Calculated properties

(100)-oriented PbPd2Y2 surface (space group P4/mbm), 11.6 Å slab; PBEsol; E_surf: 1.30 J/m²
rock-salt MgS (space group Fm-3m), (001) surface, 15.5 Å film; PET-OMat-S (machine-learned potential); E_surf: 0.39 J/m²
(001)-oriented PdSi surface (space group P4/nmm), 15.1 Å slab; MACE-MPA-0 (machine-learned potential); E_surf: 1.21 J/m²
(0001)-oriented Ni9PtFe2 surface (space group P-3m1), 12.4 Å slab; SevenNet-0 (machine-learned potential); E_surf: 1.90 J/m²
(111)-oriented In3Lu surface (space group Pm-3m), 10.4 Å slab; PET-OMAD-S (machine-learned potential); E_surf: 0.66 J/m²
(11-20)-oriented ZrHfCN surface (space group R3m), 4.9 Å slab; SevenNet-l3i5 (machine-learned potential); E_surf: 2.93 J/m²
(001)-oriented Al2Ti surface (space group Cmcm), 5.6 Å slab; SevenNet-0 (machine-learned potential); E_surf: 1.44 J/m²
(11-20)-oriented ilmenite-type KSbO3 surface, 10.8 Å slab; PBE (remark: doubtful: it includes the strain energy of another functional's geometry); E_surf: 0.56 J/m²
(010)-oriented In5NP3As surface (space group Imm2), 8.2 Å slab; PBEsol; E_surf: 0.65 J/m²
(100)-oriented Cu3KS2 surface (space group C2/m), 6.6 Å slab; PET-OMAD-S (machine-learned potential); E_surf: 0.31 J/m²
GaAlAsBi (space group R3m), (11-20) surface, 8.6 Å film; LDA (remark: doubtful: it includes the strain energy of another functional's geometry); E_surf: 0.53 J/m²
(10-11)-oriented Au2La surface (space group P6/mmm), 13.5 Å slab; PBEsol; E_surf: 0.85 J/m²
(11-20)-oriented AgNi surface (space group P-6m2), 5.4 Å slab; PBEsol; E_surf: 1.45 J/m²
(100)-oriented orthorhombic PtSi surface, 11.3 Å slab; PBE; E_surf: 1.44 J/m²
(001)-oriented B1 InN surface, 7.0 Å slab; CHGNet 0.3.0 (machine-learned potential); E_surf: 0.22 J/m²
(11-20)-oriented Al2GaAs3 surface (space group P3m1), 6.0 Å slab; PBEsol; E_surf: 0.81 J/m²
(001)-oriented TlI surface (space group Fm-3m), 14.2 Å slab; LDA (remark: doubtful: it includes the strain energy of another functional's geometry); E_surf: 0.13 J/m²
(10-10)-oriented 1T-PtTe2 surface, 7.0 Å slab; PBE (remark: doubtful: it includes the strain energy of another functional's geometry); E_surf: 0.35 J/m²
(11-20)-oriented wurtzite CdTe surface (space group P63mc), 11.7 Å slab; bond-order (force field); E_surf: 0.57 J/m²
MoNi4 (space group I4/m), (110) surface, 8.1 Å film; PBE; E_surf: 2.51 J/m²
(010)-oriented ordered Sn0.5Ge0.5O2 surface (space group P21/c), 7.0 Å slab; PW91 (remark: doubtful: it includes the strain energy of another functional's geometry); E_surf: 0.90 J/m²
YTaO4 (space group P2/c), (010) surface, 5.4 Å film; PBEsol (remark: doubtful: it includes the strain energy of another functional's geometry); E_surf: 0.76 J/m²
(010)-oriented Ag2O3 surface (space group Fdd2), 12.9 Å slab; SevenNet-l3i5 (machine-learned potential); E_surf: 0.83 J/m²
(11-20)-oriented WZrCu2O6 surface (space group R-3), 7.8 Å slab; PBEsol; E_surf: 1.00 J/m²